Simulation summary

rutile TiO2, (100) film clamped to the lattice of SnO2, space group Pnn2 by DFT (PBEsol) (remark: not checked against measurements) → strain energy relative to the stress-free cell 237.1 meV per formula unit, mean in-plane stress (positive if tensile) 13.5 GPa, strain imposed on the film's plane through the basal lattice constant (positive if tensile) 3.83 %, strain imposed on the film's plane through lattice constant c (positive if tensile) 9.26 %